First-principles data

## monoclinic HfO₂, Ba on the Hf site, net magnetization 1 μB (q = +1), 0 μB (q = 0)
DD-r2SCAN results
remark: the host also self-traps holes; from an extrapolated curve; such barriers missed their lab check, and real ones can be far lower
classical hole trapping barrier from configuration-coordinate potential energy curves, defect charge 0 before capture: 0.00 eV
hole capture barrier from Marcus theory (initial charge state 0): 0.00 eV